Simulation summary

When orthorhombic Nb-Pt-Cu compound NbPt$_{6}$Cu$_{5}$ (Cmmm) is calculated with DFT-r2SCAN, the density of states at the Fermi energy is 0.35 per eV per atom.